{"compound": "C₇H₄OCl₂", "space_group": "P2₁", "method": "HSE06", "calculated bandgap [eV]": 3.58}